Computed values

LC-ωPBE-D3(BJ)/SMD//B3LYP-D4 run on aqueous cleavage of the Si-O bond of Si(OH)3-OC2H5 (a cluster model of deposited SiO2) by HF2⁻, associative alternative to the lowest reaction path identified, at 1 M etchant with 3 more explicit waters (remark: this method missed its lab check) finished: Gibbs free energy barrier at 25 °C (largest rise from the reactants or any preceding minimum) = 54.0 kJ/mol
ωB97M-V/C-PCM//B3LYP-D4 run on attack of HF(aq) that breaks the Si–N bond of Si(NH₂)₂F-NHSiH₃ (a cluster representing silicon nitride), 4 additional explicit H₂O, etchant at 1 mol L⁻¹, associative reaction path (remark: this method missed its lab check; probably overstates the barrier, as another protonated group would leave first; ωB97M-V's Si-N barriers are far below those from measured etch rates) finished: Gibbs free energy barrier at 25 °C (largest rise from the reactants or any preceding minimum) = 61.9 kJ/mol, common logarithm of the transition-state theory (TST) rate per bond per second in 1 molar etchant at 25 °C = 1.9
DLPNO-CCSD(T)/CBS//B3LYP-D4 plus ωB97M-V/SMD solvation run on reaction of F⁻(aq) with the low-k SiOCH model cluster SiF₃-CH₃ that breaks the Si–C bond, 3 additional explicit H₂O, etchant at 1 mol L⁻¹, associative reaction path (remark: this method missed its lab check) finished: Gibbs free energy barrier at 25 °C (largest rise from the reactants or any preceding minimum, including off-path minima) = 135.1 kJ/mol, common logarithm of the transition-state theory (TST) rate per bond per second in 1 molar etchant at 25 °C = -10.9
ωB97M-V/C-PCM//B3LYP-D4 run on the aqueous cleavage of the Ge-Si bond of GeH(SiH3)F-SiH3 (a cluster model of SiGe) by HF, 3 further explicit waters, etchant at 1 mol/L, an alternative to the lowest path found, direct path with no adduct (remark: this method missed its lab check; ωB97M-V's barriers for Ge and SiGe are far above those from measured etch rates) finished: Gibbs free energy barrier at 25 °C (largest rise from the reactants or any preceding minimum) = 170.8 kJ/mol
ωB97M-V/C-PCM//B3LYP-D4 run on the aqueous cleavage of the Si-H bond of Si(OSiH3)3-H (a cluster model of silicon's native oxide) by NH3, 3 further explicit waters, etchant at 1 mol/L, associative path (remark: this method missed its lab check) finished: Gibbs free energy barrier at 25 °C (largest rise from the reactants or any preceding minimum) = 140.4 kJ/mol, common logarithm of the transition-state theory (TST) rate per bond per second in 1 molar etchant at 25 °C = -11.8
ωB97M-V/C-PCM//B3LYP-D4 run on the aqueous cleavage of the Si-O bond of Si(OH)3-OSi(OH)3 (a cluster model of SiO2) by water (helped by H2SO4), 3 further explicit waters, etchant at 1 mol/L, its parts already together, associative path (remark: this method missed its lab check) finished: Gibbs free energy barrier at 25 °C (largest rise from the reactants or any preceding minimum) = 64.9 kJ/mol, log10 of the reaction rate per bond in 1/s from the Eyring equation at 25 °C with the preassociated etchant complex at 1 M = 1.4
ωB97M-V/C-PCM//B3LYP-D4 run on Ge-O hydrolysis step in acidic wet etching of SiGe (modeled by the GeH₂(SiH₃)-OH cluster) with aqueous H₃O⁺, 3 additional explicit H₂O, etchant at 1 mol L⁻¹, associative reaction path (remark: this method missed its lab check) finished: Gibbs free energy barrier at 25 °C (largest rise from the reactants or any preceding minimum) = 32.3 kJ/mol, common logarithm of the transition-state theory (TST) rate per bond per second in 1 molar etchant at 25 °C = 7.1
LC-ωPBE-D3(BJ)/SMD//B3LYP-D4 run on acidic hydrolysis of [BF₃-F]⁻ at the B-F bond by H₃O⁺(aq), adduct-free direct pathway, 1 M etchant, 3 added explicit waters (remark: this method missed its lab check) finished: Gibbs free energy barrier at 25 °C (largest rise from the reactants or any preceding minimum) = 134.4 kJ/mol, common logarithm of the transition-state theory (TST) rate per bond per second in 1 molar etchant at 25 °C = -10.7
DLPNO-CCSD(T)/CBS//B3LYP-D4 plus ωB97M-V/SMD solvation run on the aqueous cleavage of the Si-O bond of Si(OH)3-OH by HF, no further explicit waters, etchant at 1 mol/L, associative path (remark: this method missed its lab check) finished: Gibbs free energy barrier at 25 °C (largest rise from the reactants or any preceding minimum) = 105.5 kJ/mol, common logarithm of the transition-state theory (TST) rate per bond per second in 1 molar etchant at 25 °C = -5.7
r2SCAN-D4/SMD//B3LYP-D4 run on H₃PO₄-induced Si–O bond scission in Si(OSiH₃)(CH₃)₂–OSiH₃ (low-k OSG cluster model) in water, adduct-free direct pathway, 1 M etchant, 3 added explicit waters (remark: this method missed its lab check) finished: Gibbs free energy barrier at 25 °C (largest rise from the reactants or any preceding minimum) = 91.7 kJ/mol, common logarithm of the transition-state theory (TST) rate per bond per second in 1 molar etchant at 25 °C = -3.3
ωB97M-V/SMD//B3LYP-D4 run on aqueous cleavage of the Si-O bond of Si(CH3)3-OSi(OH)3 (a cluster model of a silylated oxide or low-k film) by F⁻, 3 additional explicit H₂O, etchant at 1 mol L⁻¹, associative reaction path (remark: this method missed its lab check) finished: Gibbs free energy barrier at 25 °C (largest rise from the reactants or any preceding minimum) = 87.5 kJ/mol, common logarithm of the transition-state theory (TST) rate per bond per second in 1 molar etchant at 25 °C = -2.5, log10 k_Eyring (second order, per bond, k in L mol⁻¹ s⁻¹, dilute limit, 25 °C) = -2.5
DLPNO-CCSD(T)/CBS//B3LYP-D4 plus ωB97M-V/SMD solvation run on the aqueous cleavage of the Si-N bond of Si(OH)2F-NHSiH3 (a cluster model of silicon nitride) by HF, 3 further explicit waters, etchant at 1 mol/L, associative path (remark: this method missed its lab check; ωB97M-V's Si-N barriers are far below those from measured etch rates) finished: Gibbs free energy barrier at 25 °C (largest rise from the reactants or any preceding minimum) = 51.9 kJ/mol, common logarithm of the transition-state theory (TST) rate per bond per second in 1 molar etchant at 25 °C = 3.7
ωB97M-V/C-PCM//B3LYP-D4 run on aqueous cleavage of the Si-O bond of Si(OH)3-OSO2OH (a cluster model of SiO2 in sulfuric acid) by acid hydrolysis with H3O⁺, 3 additional explicit H₂O, etchant at 1 mol L⁻¹, associative reaction path (remark: this method missed its lab check; probably too high, as the hydronium must stay beside the bond) finished: Gibbs free energy barrier at 25 °C (largest rise from the reactants or any preceding minimum) = 49.3 kJ/mol, common logarithm of the transition-state theory (TST) rate per bond per second in 1 molar etchant at 25 °C = 4.2
DLPNO-CCSD(T)/CBS//B3LYP-D4 plus ωB97M-V/SMD solvation run on scission of the Si-N bond of Si(NH₂)(OH)₂-NH₂ (a Si3N4 model cluster) by HF₂⁻ in aqueous solution, 3 additional explicit H₂O, etchant at 1 mol L⁻¹, associative reaction path (remark: this method missed its lab check; ωB97M-V's Si-N barriers are far below those from measured etch rates) finished: Gibbs free energy barrier at 25 °C (largest rise from the reactants or any preceding minimum) = 44.6 kJ/mol, common logarithm of the transition-state theory (TST) rate per bond per second in 1 molar etchant at 25 °C = 5.0
LC-ωPBE-D3(BJ)/SMD//B3LYP-D4 run on attack of HF(aq) that breaks the Si–N bond of Si(NHSiH₃)₂F-NHSiH₃ (a cluster representing silicon nitride), 3 additional explicit H₂O, etchant at 1 mol L⁻¹, associative reaction path (remark: this method missed its lab check; ωB97M-V's Si-N barriers are far below those from measured etch rates) finished: Gibbs free energy barrier at 25 °C (largest rise from the reactants or any preceding minimum) = 52.4 kJ/mol, common logarithm of the transition-state theory (TST) rate per bond per second in 1 molar etchant at 25 °C = 3.6
ωB97M-V/C-PCM//B3LYP-D4 run on the aqueous cleavage of the Si-O bond of Si(CH3)3-OCH2CH3 by water, 3 further explicit waters, in pure water, direct path with no adduct (remark: this method missed its lab check) finished: Gibbs free energy barrier at 25 °C (largest rise from the reactants or any preceding minimum) = 150.7 kJ/mol, log10 of the pseudo-first-order Eyring rate constant per bond in s⁻¹ at 25 °C in pure water = -13.6
r2SCAN-D4/SMD//B3LYP-D4 run on the aqueous oxidation of the Si-Si bond of Si(SiH3)2(OH)-SiH3 (a cluster model of silicon) by peracetic acid, 3 further explicit waters, etchant at 1 mol/L, multistep oxidation (remark: this method missed its lab check) finished: Gibbs free energy barrier at 25 °C (largest rise from the reactants or any preceding minimum) = 77.8 kJ/mol, common logarithm of the transition-state theory (TST) rate per bond per second in 1 molar etchant at 25 °C = -0.8
PBE0-D3(BJ)/SMD//B3LYP-D4 run on oxidation of the Ge–Ge bond in the Ge model cluster GeH₂(GeH₃)-GeH₃ by aqueous H₂O₂, extra explicit H2O: 3, etchant: 1 mol/L, mechanism: one-step oxidation (remark: this method missed its lab check; B3LYP-D4 and ωB97M-V disagree, so the saddle may be misplaced; ωB97M-V's barriers for Ge and SiGe are far above those from measured etch rates) finished: Gibbs free energy barrier at 25 °C (largest rise from the reactants or any preceding minimum) = 151.7 kJ/mol, common logarithm of the transition-state theory (TST) rate per bond per second in 1 molar etchant at 25 °C = -13.8
DLPNO-CCSD(T)/CBS//B3LYP-D4 plus ωB97M-V/SMD solvation run on aqueous cleavage of the Si-Si bond of SiH(OSiH3)(SiH3)-SiH3 (a cluster model of silicon's native oxide) by F⁻, 3 additional explicit H₂O, etchant at 1 mol L⁻¹, associative reaction path (remark: this method missed its lab check; B3LYP-D4 and ωB97M-V disagree, so the saddle may be misplaced) finished: Gibbs free energy barrier at 25 °C (largest rise from the reactants or any preceding minimum) = 80.2 kJ/mol, common logarithm of the transition-state theory (TST) rate per bond per second in 1 molar etchant at 25 °C = -1.3
ωB97M-V/SMD//B3LYP-D4 run on cleavage of the Si–H bond in the silicon cluster model Si(SiH₃)₃–H by H₃PO₄ in aqueous solution, adduct-free direct pathway, 1 M etchant, 3 added explicit waters (remark: this method missed its lab check) finished: Gibbs free energy barrier at 25 °C (largest rise from the reactants or any preceding minimum) = 117.6 kJ/mol, common logarithm of the transition-state theory (TST) rate per bond per second in 1 molar etchant at 25 °C = -7.8, log10 k_Eyring (second order, per bond, k in L mol⁻¹ s⁻¹, dilute limit, 25 °C) = -7.8
ωB97M-V/C-PCM//B3LYP-D4 run on combined attack by HF(aq) and H₃O⁺(aq) on the SiON model cluster Si(NH₂)₂(OH)-OSiH₃ with rupture of the Si–O bond, 3 extra explicit H2O, [preassociated etchant] = 1 M, associative alternative to the lowest-energy path found (remark: this method missed its lab check; rough, as a constrained structure stands in for a saddle) finished: Gibbs free energy barrier at 25 °C (largest rise from the reactants or any preceding minimum) = 44.4 kJ/mol
r2SCAN-D4/SMD//B3LYP-D4 run on acid hydrolysis of the B-O bond in BF₂-OSi(OH)₃ (a borosilicate glass cluster model) with H₃O⁺ in aqueous solution, associative alternative to the lowest reaction path identified, at 1 M etchant with 3 more explicit waters (remark: this method missed its lab check; probably too high, as the hydronium must stay beside the bond) finished: Gibbs free energy barrier at 25 °C (largest rise from the reactants or any preceding minimum) = 45.3 kJ/mol
PBE0-D3(BJ)/SMD//B3LYP-D4 run on aqueous cleavage of the Zn-O bond of Zn(OH)(H2O)2-OGa(OH)2(H2O) (a cluster model of an oxide of In, Ga, Zn or Sn, such as IGZO or ITO) by oxalic acid, pathway other than the lowest located, new ligand first coordinates at the metal center, 3 additional waters treated explicitly, 1 molar etchant (remark: this method missed its lab check; rough, as a constrained structure stands in for a saddle; the metal has fewer neighbors than in many solids, so may react far more easily than its film; the metal may hold too few waters; ωB97M-V's barriers on metals are below measured ones; forms with a further bridge, which can be much lower, were left out) finished: Gibbs free energy barrier at 25 °C (largest rise from the reactants or any preceding minimum) = 25.3 kJ/mol
PBE0-D3(BJ)/SMD//B3LYP-D4 run on the aqueous cleavage of the Ti-O bond of TiF3-OTi(OH)3 (a cluster model of TiO2) by HF, 3 further explicit waters, etchant at 1 mol/L, an alternative to the lowest path found, a path on which the metal first binds the new group (remark: this method missed its lab check; the metal has fewer neighbors than in many solids, so may react far more easily than its film; the metal may hold too few waters; ωB97M-V's barriers on metals are below measured ones; forms with a further bridge, which can be much lower, were left out) finished: Gibbs free energy barrier at 25 °C (largest rise from the reactants or any preceding minimum) = 44.2 kJ/mol
DLPNO-CCSD(T)/CBS//B3LYP-D4 plus ωB97M-V/SMD solvation run on aqueous SiH₂(SiH₃)–Cl + H2O reaction (Si–Cl cleavage, cluster model of Si following a halogen etch), microsolvated by 3 additional waters, in pure water, associative channel (remark: this method missed its lab check; rough, as its top isn't a saddle) finished: Gibbs free energy barrier at 25 °C (largest rise from the reactants or any preceding minimum) = 35.4 kJ/mol, log10 of the pseudo-first-order Eyring rate constant per bond in s⁻¹ at 25 °C in pure water = 6.6
DLPNO-CCSD(T)/CBS//B3LYP-D4 plus ωB97M-V/SMD solvation run on rupture of the Si–N linkage of Si(NH₂)₃–NHSiH₃ (a molecular model of silicon nitride) by HF and H₃O⁺ acting together in water, 3 extra explicit H2O, [preassociated etchant] = 1 M, associative alternative to the lowest-energy path found (remark: this method missed its lab check; ωB97M-V's Si-N barriers are far below those from measured etch rates) finished: Gibbs free energy barrier at 25 °C (largest rise from the reactants or any preceding minimum) = 69.7 kJ/mol
ωB97M-V/SMD//B3LYP-D4 run on the aqueous cleavage of the Si-Ge bond of Si(OH)3-GeH3 (a cluster model of SiGe) by F⁻, 3 further explicit waters, etchant at 1 mol/L, associative path (remark: this method missed its lab check; ωB97M-V's barriers for Ge and SiGe are far above those from measured etch rates) finished: Gibbs free energy barrier at 25 °C (largest rise from the reactants or any preceding minimum) = 33.0 kJ/mol, common logarithm of the transition-state theory (TST) rate per bond per second in 1 molar etchant at 25 °C = 7.0, log10 k_Eyring (second order, per bond, k in L mol⁻¹ s⁻¹, dilute limit, 25 °C) = 7.0
ωB97M-V/C-PCM//B3LYP-D4 run on aqueous cleavage of the Si-Si bond of Si(OSiH3)(SiH3)2-SiH3 (a cluster model of silicon under its native oxide) by water, microsolvated by 3 additional waters, in pure water, associative channel (remark: this method missed its lab check; a lower path may exist) finished: Gibbs free energy barrier at 25 °C (largest rise from the reactants or any preceding minimum) = 122.3 kJ/mol, log10 of the pseudo-first-order Eyring rate constant per bond in s⁻¹ at 25 °C in pure water = -8.6
LC-ωPBE-D3(BJ)/SMD//B3LYP-D4 run on aqueous cleavage of the Si-C bond of Si(OH)3-C2H5 (a cluster model of a low-k film, as made or after a plasma) by HF, 3 further explicit waters, etchant at 1 mol/L, an alternative to the lowest path found, dissociative path (remark: this method missed its lab check; a structure keeps a stray imaginary mode) finished: Gibbs free energy barrier at 25 °C (largest rise from the reactants or any preceding minimum) = 171.0 kJ/mol
ωB97M-V/C-PCM//B3LYP-D4 run on reaction Si(SiH₃)₂(OH)-SiH₃ + F⁻ (Si-Si cleavage, aqueous, Si cluster model), 1 further explicit water, etchant at 1 mol/L, associative path (remark: this method missed its lab check; B3LYP-D4 and ωB97M-V disagree, so the saddle may be misplaced; with so few waters the separated reactants lie too high, so the etchant seems too reactive) finished: Gibbs free energy barrier at 25 °C (largest rise from the reactants or any preceding minimum) = 25.1 kJ/mol, common logarithm of the transition-state theory (TST) rate per bond per second in 1 molar etchant at 25 °C = 8.4
ωB97M-V/C-PCM//B3LYP-D4 run on tin silicate model compound Si(OH)₃-OSn(OH)₃ undergoing Si–O rupture through acidic hydrolysis with H₃O⁺ in aqueous medium, 3 additional explicit H₂O, etchant at 1 mol L⁻¹, associative reaction path (remark: this method missed its lab check; the metal has fewer neighbors than in many solids, so may react far more easily than its film; the metal may hold too few waters; forms with a further bridge, which can be much lower, were left out) finished: Gibbs free energy barrier at 25 °C (largest rise from the reactants or any preceding minimum) = 71.0 kJ/mol, common logarithm of the transition-state theory (TST) rate per bond per second in 1 molar etchant at 25 °C = 0.3
ωB97M-V/C-PCM//B3LYP-D4 run on Si–Ge bond cleavage in SiH₃-GeH₃ (a cluster model of SiGe) by F⁻ in aqueous solution, 3 additional explicit H₂O, etchant at 1 mol L⁻¹, associative reaction path (remark: this method missed its lab check; ωB97M-V's barriers for Ge and SiGe are far above those from measured etch rates) finished: Gibbs free energy barrier at 25 °C (largest rise from the reactants or any preceding minimum) = 59.9 kJ/mol, common logarithm of the transition-state theory (TST) rate per bond per second in 1 molar etchant at 25 °C = 2.3